Simulation summary

## tetragonal AuIn2Se4 [I-4]
r2SCAN+rVV10 results
mean Bader charge (Au): 0.04 e
mean Bader charge (In): 1.09 e
mean Bader charge (Se): -0.56 e

## hexagonal Zr10Al3Sb3 [P-62m]
r²SCAN results
mean Bader charge (Zr): 0.97 e
mean Bader charge (Al): -1.41 e
mean Bader charge (Sb): -1.81 e

## orthorhombic LaNiCuZn2 [Imm2]
r²SCAN results
mean Bader charge (La): 1.46 e
mean Bader charge (Ni): -0.67 e
mean Bader charge (Cu): -0.34 e
mean Bader charge (Zn): -0.23 e

## trigonal Pa(SO4)2F [P-3m1]
r²SCAN results
mean Bader charge (Pa): 3.28 e
mean Bader charge (S): 4.14 e
mean Bader charge (O): -1.36 e
mean Bader charge (F): -0.71 e

## orthorhombic YNi2Al [Pmma]
r²SCAN results
mean Bader charge (Y): 1.59 e
mean Bader charge (Ni): -1.03 e
mean Bader charge (Al): 0.48 e

## tetragonal Sr2Pd3CuGe4 [P-4m2]
r²SCAN results
mean Bader charge (Sr): 1.41 e
mean Bader charge (Pd): -0.75 e
mean Bader charge (Cu): -0.14 e
mean Bader charge (Ge): -0.11 e

## cubic MoF3 [Pm-3m]
r2SCAN+U results
mean Bader charge (Mo): 2.25 e
mean Bader charge (F): -0.75 e

## rhombohedral Y2Fe3Ni [R-3m]
r²SCAN results
mean Bader charge (Y): 1.43 e
mean Bader charge (Fe): -0.60 e
mean Bader charge (Ni): -1.06 e

## tetragonal double perovskite Cs2AgAuCl6
r2SCAN+rVV10 results
mean Bader charge (Cs): 0.88 e
mean Bader charge (Ag): 0.69 e
mean Bader charge (Au): 0.78 e
mean Bader charge (Cl): -0.54 e

## monoclinic C6H4BCl3N2Se [C2/m]
r2SCAN+rVV10 results
mean Bader charge (C): 0.17 e
mean Bader charge (H): 0.09 e
mean Bader charge (B): 2.13 e
mean Bader charge (N): -1.31 e
mean Bader charge (Se): 1.23 e
mean Bader charge (Cl): -0.71 e

## KFe3(SeO4)2(OH)6 [R-3m]
r2SCAN+U results
mean Bader charge (K): 0.89 e
mean Bader charge (Fe): 2.01 e
mean Bader charge (H): 0.62 e
mean Bader charge (Se): 2.98 e
mean Bader charge (O): -1.19 e

## rhombohedral Na3Ca3ReO8 [R-3m]
r²SCAN results
mean Bader charge (Na): 0.87 e
mean Bader charge (Ca): 1.55 e
mean Bader charge (Re): 3.08 e
mean Bader charge (O): -1.29 e